[phonons alone in r2SCAN, at 300 K] cubic Th4Si3As in Pm-3m: r2SCAN electron mean free path at room temperature = 9.2 nm
[phonons alone in r2SCAN, at 300 K] tetragonal HfSiTe in P4/nmm: r2SCAN electron mean free path at room temperature = 17.5 nm
[phonons alone in r2SCAN, at 300 K] tetragonal CdPt5P in P4/mmm: r2SCAN electron mean free path at room temperature = 12.8 nm
[phonons alone in r2SCAN, at 300 K] BaAuIn3 in I4mm: r2SCAN electron mean free path at room temperature = 9.7 nm
[phonons alone in r2SCAN, at 300 K] tetragonal AuAgSc in I4mm: r2SCAN electron mean free path at room temperature = 17.4 nm
[phonons alone in r2SCAN, at 300 K] hexagonal SnZnYb in P63mc: r2SCAN electron mean free path at room temperature = 25.9 nm
[phonons alone in r2SCAN, at 300 K] trigonal Cu2CaLiSb2 in P-3m1: r2SCAN electron mean free path at room temperature = 9.5 nm
[phonons alone in r2SCAN, at 300 K] K2Au in I4/mmm: r2SCAN electron mean free path at room temperature = 10.1 nm
[phonons alone in r2SCAN, at 300 K] hexagonal SnNb2B in P63/mmc: r2SCAN electron mean free path at room temperature = 7.3 nm
[phonons alone in r2SCAN, at 300 K] cubic Ni2MgSb in Fm-3m: r2SCAN electron mean free path at room temperature = 7.1 nm
[phonons alone in r2SCAN, at 300 K] tetragonal GaZnPt4Si in P4/mmm: r2SCAN electron mean free path at room temperature = 27.0 nm
[phonons alone in r2SCAN, at 300 K] LaAuSiH in P-3m1: r2SCAN electron mean free path at room temperature = 7.4 nm